Simulation summary

r2SCAN meta-GGA run on Mn2Fe3Ga3(010) surface (space group Pmmm), outermost layer Mn2FeGa, subsurface Fe2Ga2 finished: workfunction = 4.30 eV
r2SCAN+U+rVV10 run on Tl3Ni2F7 (space group Cmmm) finished: formation energy from the elements = -2.12 eV per atom
HSE06 hybrid DFT run on NaDyNiWO6(001) surface (space group P21), outermost layer a half layer of Na2O2, subsurface 2 O, from the bulk band edges (remark: 4f levels left out) finished: E_vac − E_CBM = 1.51 eV
r2SCAN with HSE06 band edges run on YZnAsO (space group P4/nmm), H_i center finished: (+/-) charge transition level above the VBM = 0.58 eV, (+/-) charge transition level below the CBM = 1.22 eV
r2SCAN meta-GGA run on spinel tin nitride(111) surface (space group Fd-3m), outermost layer Sn, subsurface Sn and 3 N and, on the other side, outermost layer Sn, subsurface 3 N finished: γ_avg = 2.22 J m⁻², mean direction-averaged surface stress (tensile positive) = -1.2 N/m
r2SCAN meta-GGA run on zincblende indium phosphide, P_In–Mg_In pair finished: (+/0) charge transition level above the VBM = 0.92 eV, (0/-) charge transition level above the VBM = 1.06 eV
r2SCAN with HSE06 band edges run on Li6Ho(BO3)3 (space group P21/c), Be_B center, site 4e at 0.41 0.64 0.34 (remark: 4f levels left out) finished: (+/0) charge transition level above the VBM = 0.50 eV, (+/0) charge transition level below the CBM = 6.09 eV, (0/-) charge transition level above the VBM = 1.27 eV, (0/-) charge transition level below the CBM = 5.32 eV
r2SCAN meta-GGA run on ordered Ba0.8Sr0.2SnO3(001) surface (space group P4/mmm), outermost layer SnO2, subsurface SrO, from the bulk band edges finished: ionization potential = 5.64 eV